Simulation summary

dissociative electron capture by gaseous CFClI2 to give CClI2⁻ and atomic fluorine
functional: r2SCAN-D4//ωB97X-D3(BJ)
remark: not checked against measurements
thermodynamic threshold energy at 0 K: 1.92 eV

gas-phase dissociative ionization e⁻ + CH2SiMe3 → SiMe3⁺ + CH2 + 2 e⁻, parent molecule: trimethylsilylmethyl radical
functional: B2GP-PLYP-D3(BJ)//ωB97X-D3(BJ)
remark: not checked against measurements
thermodynamic threshold energy at 0 K: 10.47 eV

gas-phase dissociative ionization e⁻ + ZnH(tBu) → Zn(tBu) + H⁺ + 2 e⁻
functional: PBE0-D3(BJ)//ωB97X-D3(BJ)
remark: not checked against measurements
thermodynamic threshold energy at 0 K: 16.65 eV

F⁺ fragment ion production via e⁻ + WF2Cl → WFCl + F⁺ + 2e⁻ in the gas phase
functional: CCSD(T)//ωB97X-D3(BJ)
remark: not checked against measurements; a ground state's spin is unsure
thermodynamic threshold energy at 0 K: 22.78 eV